Computed values

compound; system; functional; remark; singlet–triplet electronic energy gap (ES − ET) [eV]
gaseous TaH2⁻; triplet, anion of: tantalum dihydride; ωB97M-V//ωB97X-D3(BJ); "the singlet is spin-contaminated, so the true gap is probably about twice this; a ground state's spin is unsure"; 0.30
gaseous SnEt⁻; triplet, anion of: ethyltin; B2GP-PLYP-D3(BJ)//ωB97X-D3(BJ); the singlet is spin-contaminated, so the true gap is probably about twice this; 0.21
gaseous WCl(OH); name: chloro(hydroxo)tungsten; PBE0-D3(BJ)//ωB97X-D3(BJ); "the singlet is spin-contaminated, so the true gap is probably about twice this; a ground state's spin is unsure"; 0.24
gaseous Pt(OH)2; name: dihydroxoplatinum; ωB97M-V//ωB97X-D3(BJ); "the singlet is spin-contaminated, so the true gap may differ much; a ground state's spin is unsure"; 0.10
gaseous CF3OO⁺; triplet, in loosely held pieces, cation of: trifluoromethylperoxyl radical; r2SCAN-D4//ωB97X-D3(BJ); the singlet is spin-contaminated, so the true gap is probably about twice this; 0.45
gaseous NO⁻; triplet, anion of: nitric oxide; ωB97M-V//ωB97X-D3(BJ); the singlet is spin-contaminated, so the true gap is probably about twice this; 0.43
gaseous TiCl(NH3)⁻; triplet, anion of: amminechlorotitanium; ωB97M-V//ωB97X-D3(BJ); "the singlet is spin-contaminated, so the true gap is probably about twice this; spin-contaminated"; 0.46
gaseous Zr(OH)2; name: dihydroxozirconium; ωB97M-V//ωB97X-D3(BJ); "the singlet is spin-contaminated, so the true gap may differ much; a ground state's spin is unsure"; -0.05
gaseous NbO⁻; triplet, anion of: niobium monoxide; PBE0-D3(BJ)//ωB97X-D3(BJ); the singlet is spin-contaminated, so the true gap is probably about twice this; 0.30
gaseous MoCl5(NHMe2)⁻; triplet, anion of: pentachloro(dimethylamine)molybdenum; B2GP-PLYP-D3(BJ)//ωB97X-D3(BJ); the singlet is spin-contaminated, so the true gap is probably about twice this; 0.37
gaseous MoO(OMe)⁻; triplet, anion of: methoxooxomolybdenum; PBE0-D3(BJ)//ωB97X-D3(BJ); the singlet is spin-contaminated, so the true gap is probably about twice this; 0.28
gaseous Ta(OH)2⁺; triplet, cation of: dihydroxotantalum; r2SCAN-D4//ωB97X-D3(BJ); "the singlet is spin-contaminated, so the true gap may differ much; a ground state's spin is unsure"; 0.09
gaseous TiCp(OH); name: (cyclopentadienyl)(hydroxo)titanium; B2GP-PLYP-D3(BJ)//ωB97X-D3(BJ); the singlet is spin-contaminated, so the true gap is probably about twice this; 0.35
gaseous Mo(NtBu)Br2; name: dibromo(tert-butylimido)molybdenum; ωB97M-V//ωB97X-D3(BJ); the singlet is spin-contaminated, so the true gap is probably about twice this; 0.27
gaseous TaHF⁺; triplet, cation of: fluorohydridotantalum; ωB97M-V//ωB97X-D3(BJ); the singlet is spin-contaminated, so the true gap is probably about twice this; 0.25
gaseous MoOCl2; name: dichlorooxomolybdenum; PBE0-D3(BJ)//ωB97X-D3(BJ); the singlet is spin-contaminated, so the true gap is probably about twice this; 0.29